Calculated properties

the (010) chalcostibite CuSbS2 surface (Pnma, no. 62) (terminated by CuSbS2 over CuSbS2) was studied in r2SCAN+rVV10, where its surface energy σ equals 0.48 J m⁻².
Al substituting for Sn in BeSnAsP (I212121, no. 24) (optimal growth conditions for forming the defect) was studied in r2SCAN with HSE06 band edges, where its defect formation energy at the valence band maximum (q = 0) equals 0.76 eV and its defect formation energy at the valence band maximum (q = -1) equals 0.79 eV.
Within r2SCAN+rVV10, the (20-1) Sb2S3 surface (C2/m, no. 12) (terminated by SbS over SbS and S) is found to have a mean of the two principal surface stresses (tension positive) of 0.0 N/m.
Within HSE06, a W-site vacancy in 2H-WS2 is found to have a magnetic moment (q = 0) of 0 μB and a magnetic moment (q = -1) of 1 μB.